First-principles data

compound & space group & method & volume [Å³/atom] \\
\hline
MoNi & Pmma & hybrid DFT (HSE06) & 12.7 \\
CoSn & P2$_{1}$/m & PET-OMat-S (machine-learned potential) & 16.5 \\
TiPtNiZn & I$\bar{4}$m2 & DFT (PBEsol) & 13.3 \\
YHfPdCu & F$\bar{4}$3m & hybrid DFT (HSE06) & 19.5 \\